DFT results

Calculations on the gas-phase ion-pair formation e⁻ + Si(NMe2)2(OMe) → Si(NMe2)(OMe)⁺ + NMe2⁻ + e⁻ with B2GP-PLYP-D3(BJ)//ωB97X-D3(BJ) (remark: not checked against measurements) yield a thermodynamic threshold (T = 0 K) of 9.36 eV.
Calculations on the gas-phase dissociative ionization e⁻ + HfCl(OMe)3 → HfCl(OMe)2 + OCH3⁺ (rearranged) + 2 e⁻ with B2GP-PLYP-D3(BJ)//ωB97X-D3(BJ) (remark: not checked against measurements) yield a thermodynamic threshold (T = 0 K) of 12.41 eV.
With r²SCAN-D4//ωB97X-D3(BJ), we obtain for the gas-phase dissociative ionization e⁻ + TaCl3(OEt) → TaCl2(OEt)⁺ + Cl + 2 e⁻ (remark: not checked against measurements) a thermodynamic threshold (T = 0 K) of 11.09 eV.
With CCSD(T)//ωB97X-D3(BJ), we obtain for the gas-phase dissociative ionization e⁻ + SeCl(NCO) → SeCl + NCO⁺ + 2 e⁻ (remark: not checked against measurements) a thermodynamic threshold (T = 0 K) of 14.17 eV.